Computed values

Ti4CoNi3Si4 (Pm) (+1% biaxial strain in the (001) plane) was studied in LDA, where its density of states within about 0.4 eV of the Fermi level equals 0.605 states/eV per atom, its energy relative to the unstrained cell equals 2.735 meV/atom and its mean in-plane stress, positive in tension equals 3.315 GPa.
ZrMoO5 (I4mm, No. 107) (external pressure of 4 GPa) was studied in GGA-PBEsol (remark: doubtful), where its mean electron effective mass equals 0.41 electron masses.
Within PET-OMat-S (machine-learned potential), AlWCo4 (F-43m, No. 216) is found to have a shear modulus (Hill average) of 96.58 GPa, a Young's modulus (Hill average) of 253.1 GPa, an elastic constant C11 of 324.4 GPa, an elastic constant C12 of 171.7 GPa, an elastic constant C44 of 113.0 GPa and a Poisson's ratio (Hill average) of 0.310.
Within PBE+D3(BJ), SnGeS4 (Cmmm, No. 65) is found to have a density of states within about 0.2 eV of the Fermi level of 0.156 states/eV per atom.
Within GGA-PBEsol, Zn2SSe (P-4m2, No. 115) ((001) plane strained biaxially by -1.6%) is found to have a lowest optical phonon at the zone centre (negative if imaginary) of 73.28 cm⁻¹ and a mean electronic relative permittivity of 6.711.
Within MACE-MPA-0 (machine-learned potential), RbLi4La (P6/mmm, No. 191) (uniaxial strain ε = -3% along [0001]) (remark: without LO-TO splitting) is found to have a highest zone-center phonon frequency of 263 cm⁻¹.
Within PET-MAD-S 1.6 (machine-learned potential), Ga2Al3N2As3 (R3m, No. 160) is found to have a formation energy of -0.41 eV per atom.
SrAl2SnO6 (I-42m, No. 121) was studied in MACE-MPA-0+D3(BJ) (machine-learned potential), where its lowest optical phonon at the zone centre (negative if imaginary) equals -247.8 cm⁻¹.